Task: estimate the LDA result for hexagonal Al7Li (P-6m2).
Answer: DOS near EF (about ±0.2 eV) 0.378 states/eV per atom

Q: What does PBEsol give for cubic Au (Fm-3m) (uniaxial strain ε = -0.8% along [001])?
A: The DOS near EF (about ±0.2 eV) is 0.284 states/eV per atom, the average vF is 13.36 10⁵ m/s, the strain energy per atom is 0.096 meV per atom and the uniaxial stress σ (positive in tension) is -0.231 GPa.

Q: What does WC give for rock-salt ZrAs?
A: The DOS near EF (about ±0.2 eV) is 0.492 states/eV per atom, the average vF is 7.430 10⁵ m/s, the G_VRH is 67.76 GPa, the Young's modulus (Voigt–Reuss–Hill average) is 173.8 GPa, the relative total energy (P63/mmc phase taken as zero) is 60.30 meV per atom and the polycrystalline Poisson's ratio ν (Hill average) is 0.282.

Q: What does r2SCAN+rVV10 give for tetragonal Zn2AuRe (P4/mmm)?
A: The DOS near EF (about ±0.2 eV) is 0.524 states/eV per atom and the average vF is 4.618 10⁵ m/s.